DFT results

NiRhO₄ in P2/m, no. 10; r²SCAN+U; cell volume per atom 9.8 Å^3/atom
Fr₂Cu₃ZrF₁₂ in R3̄m, no. 166; HSE06; theoretical E_gap 4.70 eV